compound & case & functional & remark & result \\
\hline
α-cristobalite SiO$_{2}$(101) surface with 4.9 single silanol groups/nm² & reaction Mg-O-H* + InMe3 → Mg-O-InMe2* + CH4 (next cycle's ligand exchange; following O-H* + MgCp2 → O-Mg(C5H5)* + CpH and then O-Mg(C5H5)* + H2O → O-Mg(OH)* + CpH; the grafted Mg is bonded to two O and one OH of the surface), slab area 1.63 nm² per cell & r2SCAN+rVV10 & the reference surface relaxed to a lower form; the starting fragment isn't quite the equation's & ZPE contribution to E$_{a}$ (from the adsorbed state) -0.12 eV; change in zero-point energy from the separated reactants to the transition state -0.06 eV; ΔZPE of adsorption prior to reaction 0.06 eV; ZPE correction to the reaction energy from separated reactants to separated products 0.02 eV \\
otherwise H-covered InN(0001) & reaction SiH3* + H* → SiH4(g) (recombinative desorption) at two neighbouring top atoms (In-SiH3 and In-H), H on three top atoms in four, 1.30 nm² cell & r2SCAN+rVV10 & its electronic state is in doubt & zero-point correction to the activation barrier -0.04 eV \\
Si$_{3}$N$_{4}$(0001) (β phase) covered by NH$_{2}$ at 6.0 per nm² and NH at 6.0 per nm² & etch step (*N)2(*NH)SiF + HF(g) + H2O(g) → (*N)2SiF2···*NH2 + H2O(g) (HF adding across the Si-N back bond (to *NH), with H2O as the proton's relay), 1.50 nm^2 surface supercell & r2SCAN+rVV10 & - & ΔE$_{ZPE}$ for the barrier measured from the adsorbed state -0.11 eV; ZPVE correction to the saddle-point energy relative to isolated reactants 0.06 eV; zero-point-energy correction to the reactant co-adsorption energy before reaction 0.16 eV; ZPE correction to the reaction energy (separated reactants → separated products) 0.14 eV \\
Ge(100)-(2×1), with one H on each dimer atom & etch step (*Ge)2(*GeH)Ge(OH) + H2O(g) + H2O(g) → (*Ge)2Ge(OH)2 + *GeH2 + H2O(g) (H2O breaking the Ge-Ge dimer bond, with a second H2O as the proton's relay), 1.28 nm² cell & r2SCAN+rVV10 & - & zero-point vibrational energy (ZPVE) correction to the barrier height from the adsorbed state -0.15 eV; ΔE$_{ZPE}$ of the transition state vs. separated reactants 0.05 eV; ZPVE correction to ΔE$_{coads}$ of the two molecules in the pre-reaction state 0.20 eV; ZPE correction to the reaction energy (separated reactants → separated products) -0.01 eV \\
(100) surface of Si$_{0.5}$Ge$_{0.5}$ in the 2×1 reconstruction with one H at each end of every dimer & etch step (*Si)Ge(OH)3 + H2O(g) → *SiH + Ge(OH)4(g) (H2O breaking the last Ge-Si back bond; once the site has reacted with 2 H2O), Ge site with initial Ge-O bond lengths of 1.78, 1.79 and 1.80 Å and Ge-Si of 2.39 Å, cleavage of the 2.39 Å bond, 1.22 nm² surface cell & r2SCAN+rVV10 & one random arrangement of the alloy & zero-point vibrational energy (ZPVE) correction to the barrier height from the adsorbed state -0.07 eV; ΔE$_{ZPE}$ of the transition state vs. separated reactants 0.03 eV; zero-point vibrational energy (ZPVE) correction to the pre-reaction adsorption energy 0.1 eV \\
Si(001)-(2×1) with all other surface sites capped by H & reaction Si2Cl6(g) → Si2Cl5* + Cl* (dissociative adsorption) at neighbouring atoms of two dimers in one row (bare Si and bare Si), periodic surface cell, 2.36 nm² & r2SCAN+rVV10 & - & ZPE(TS) − ZPE(adsorbed state) -0.01 eV; ΔE$_{ZPE}$ of the TS with respect to the separated reactants 0.00 eV; zero-point vibrational energy (ZPVE) correction to the adsorption energy of the reactant before it reacts 0.02 eV; ZPE contribution to the overall reaction energy, from the separated reactants to the product 0.03 eV \\
fluorinated wurtzite ZnO(10$\bar{1}$0) with 11.9 F/nm² & ligand transfer F* + SiF2Cl2 → Cl* + SiF3Cl, which hands Cl to a top Zn atom (originally bonded to 4 F and 1 O), 1.34 nm^2 surface supercell & r2SCAN+rVV10 & the surface is metastable, as it has a lower form & ΔE$_{ZPE}$ for the barrier measured from the adsorbed state 0.00 eV; ZPVE correction to the saddle-point energy relative to isolated reactants 0.02 eV; ΔZPE_ads (before reaction) 0.02 eV; ZPE correction to the reaction energy (separated reactants → separated products) 0.01 eV \\